Computed values

According to TASK on r²SCAN geometries, Mo-doped MgZnO$_{2}$ (Pmc2₁), 6.25% Mo_Mg, 1.3×10²¹ cm⁻³ (ordered alloy, periodic array of neutral dopants, at the undoped r2SCAN lattice, site symmetry 1, no spin-orbit coupling) (remark: not checked against measurements; another form is close in energy, and other methods may prefer it; its carriers are neither clearly free nor bound) has a mean energy of the second-lowest majority-spin Mo d level in the conduction band (above the valence band edge) of 5.40 eV, a bottom of the second-lowest majority-spin Mo d level in the conduction band (above the valence band edge) of 5.18 eV, a top of the second-lowest majority-spin Mo d level in the conduction band (above the valence band edge) of 5.91 eV, a filling of the second-lowest majority-spin Mo d level in the conduction band of 0.0 % and a share on Mo of the second-lowest majority-spin Mo d level in the conduction band of 53 %.